With CCSD(T)//PBE0-D3(BJ), we obtain for the gas-phase reaction BiH2(OMe) → BiH3 + HCHO (remark: not checked against measurements) a reaction enthalpy at 298 K of 76.5 kJ/mol.
Calculations on ZB Al₀.₆₇Sc₀.₃₃N containing 8.33% lutetium (cation basis) (0 GPa, Al₂₈Sc₁₆Lu₄N₄₈ quasirandom supercell, single configuration) with DFT-LDA (remark: not checked against measurements) yield a lattice constant a of 4.551 Å.
Calculations on a vacancy–H defect pair (V_Zn–Hᵢ) in ZnO (charge 0, spin 1/2, about C1 symmetry, nucleus: O with 3 Zn at 2.00 to 2.01 Å, with the most spin) with r2SCAN on HSE06 geometries (remark: in a test radical the isotropic part was over 25% off the all-electron value) yield an isotropic ¹⁷O hyperfine coupling a of -59.2 MHz and an axial ¹⁷O hyperfine coupling b (A∥ = a + 2b) of -72.3 MHz.
With r2SCAN meta-GGA, we obtain for a H–O defect pair (Hᵢ–Oᵢ) in monoclinic ordered Hf₀.₅Zr₀.₅O₂ (space group Pc) (ordered alloy, lowest-energy configuration for each charge state) (remark: not checked against measurements) a lowest principal value of the elastic dipole (positive if it expands the crystal) (charge +1, Fermi level at the valence band top) of 3.7 eV, a middle principal value of the elastic dipole (positive if it expands the crystal) (charge +1, Fermi level at the valence band top) of 9.8 eV and a highest principal value of the elastic dipole (positive if it expands the crystal) (charge +1, Fermi level at the valence band top) of 18.9 eV.
Calculations on the Σ9 (552)/(-1-12)[1-10] asymmetric tilt grain boundary in CsCl-type IrAl with DFT (PBEsol) (remark: not checked against measurements) yield a work of separation of 3.33 J/m².
Calculations on bilayer In₂S₃ in the α-In₂Se₃ structure with oppositely polarized layers (octahedral sides inward, AbBcA BaCcB stacking) (stacking written from the bottom layer up, anion sites capitalized) with HSE06 on r2SCAN+rVV10 geometries (remark: not checked against measurements; a layer's own planes slip at some shifts, so it may keep its form only by symmetry) yield a valence band maximum relative to the vacuum above (at 0.39 of the way from Γ to K) of -5.995 eV, a share of the valence band maximum on layer 1 from the bottom of 50 %, a share of the valence band maximum on layer 2 from the bottom of 50 %, a conduction band minimum relative to the vacuum above (at Γ) of -4.064 eV, a share of the conduction band minimum on layer 1 from the bottom of 53 % and a share of the conduction band minimum on layer 2 from the bottom of 47 %.
Calculations on a full inhibitor layer of trimethoxy(propyl)silane (bound by Si(nPr)(OMe)3 + H* → SiC5H13O2* + CH4O) on amorphous SiO₂ surface bearing 4.1 OH groups per nm² (1.45 nm² slab cell, inhibitor loading 2.8 molecules/nm²) with r2SCAN+rVV10 (remark: one patch of a glass that a learned potential made; the slab has a lower form; this layer may not form) yield a highest occupied level of the slab (relative to vacuum) of -6.47 eV and a lowest unoccupied level of the slab (relative to vacuum) of -1.16 eV.
Calculations on Si-terminated CoSi₂(111) with an adlayer of NH₃ (surface cell area 1.12 nm²) with RPBE//rev-vdW-DF2 (remark: not checked against measurements) yield a mean adsorption energy per adsorbate (negative if bound) (0.9 per nm²) of -0.47 eV and a mean adsorption energy per adsorbate (negative if bound) (3.6 per nm²) of -0.11 eV.
With LAK on r2SCAN geometries, we obtain for a Zn atom (bonded to 4 O; 3.78 Å from the defect) at an O vacancy (charge 0; the missing O was bonded to 2 In, 1 Ga and 1 Zn; nearest metals In at 1.9 Å, Zn at 2.0 Å, Ga at 2.0 Å, In at 2.1 Å and Zn at 3.3 Å) in amorphous InGaZnO4 (remark: such values missed their lab check; a learned potential made the glass) a quadrupole coupling C_Q of ⁶⁷Zn of 30.3 MHz.
Calculations on the initial uptake of bis(ethylbenzene)molybdenum after the inhibitor pyridine (100 Pa; a layer with a one-molecule gap in each cell wherever it stays) on bare Mo(110) versus amorphous Si₃N₄ with 4.3 NH₂ and 4.3 NH per nm² (precursor partial pressure 10 Pa) with transition-state theory on optB88-vdW//r2SCAN+rVV10 (no better than guessing on published processes) (remark: r2SCAN+rVV10 missed its lab check on sticking probabilities; first steps on ideal surfaces, not a film's selectivity; one patch of a glass that a learned potential made; the slab has a lower form; this approach missed its lab check on selectivity; uptake on Mo(110) is rough; uptake on Si3N4 is rough) yield a log10 of the uptake rate on Mo(110) over that on Si3N4 (150 °C) of -0.1, a log10 of the uptake rate on Mo(110) over that on Si3N4 (250 °C) of 0.1 and a log10 of the uptake rate on Mo(110) over that on Si3N4 (350 °C) of 0.2.
Calculations on an Al vacancy in α-Al₂O₃ (charge +2, spin 3/2, about C1 symmetry, nucleus: Al with 6 O at 1.82 to 2.00 Å, 3.49 Å from the atom with the most spin) with DD-PBE0 on HSE06 geometries (remark: a lower, rearranged state exists; the state is in doubt; the sign means little, as η is near 1) yield a quadrupole coupling eQVzz/h of ²⁷Al of -2.79 MHz.
With scalar-relativistic r2SCAN, we obtain for an isolated neutral Rh–Pt atom pair (energetically most favorable electronic state identified) a highest occupied orbital energy (0.4 Å apart) of -4.42 eV, a highest occupied orbital energy (0.45 Å apart) of -3.89 eV, a highest occupied orbital energy (0.5 Å apart) of -4.70 eV, a highest occupied orbital energy (0.6 Å apart) of -4.68 eV, a highest occupied orbital energy (0.7 Å apart) of -4.91 eV and a highest occupied orbital energy (0.8 Å apart) of -4.92 eV.
With r2SCAN meta-GGA, we obtain for a vacancy–H defect pair (V_N–Hᵢ) in β-Si₃N₄ (space group P6₃/m) (charge +2, Cs symmetry, atom: the defect's H, with 2 Si as neighbours) an on-site force constant (stiffest axis, with all other atoms held) of 4.64 eV/Å², an on-site force constant (middle axis, with all other atoms held) of 4.36 eV/Å², an on-site force constant (softest axis, with all other atoms held) of 3.02 eV/Å² and a harmonic zero-point energy with H less that with D of 56 meV.
With rev-vdW-DF2//r2SCAN+rVV10, we obtain for the reaction MoF6 → MoF5* + F* on wurtzite-type CoO(0001) surface with a bridging OH coverage of 5.7 nm⁻² (model of the native oxide of Co) (1.40 nm² supercell) (remark: r2SCAN+rVV10 missed its lab check on barriers; a higher saddle may lie on the way; a lower path may exist; other bonds change too; the saddle may be that of another motion; this method nearly closes the oxide's gap) a transition-state energy (relative to the separated reactants) of -2.37 eV.
Calculations on Cr substituting for Be in wurtzite BeO (space group P6₃mc) (charge state -1, 5 unpaired electrons, free-carrier scattering neglected, defect concentration 1 × 10²⁰ cm⁻³, T = 300 K, RTA) with r2SCAN + T-matrix and Boltzmann transport (remark: this method missed its lab check on dopants that give free carriers; the defect's scattering is probably a little low; leaves out scattering by the defect's spin or reorientation) yield a phonon frequency (below which 50% of the heat is carried) of 9.4 THz and a phonon mean free path (below which 50% of the heat is carried) of 41 nm.
With r2SCAN with semicore states, we obtain for an In atom (bonded to 5 O at 2.11 to 2.25 Å) in amorphous mixed oxide of indium, gallium and zinc in the atomic proportions 2:1:1 (quenched structure 7, no defects) (remark: such values missed their lab check, which had only other elements; a learned potential made the glass) a quadrupole coupling C_Q of ¹¹⁵In of -198 MHz.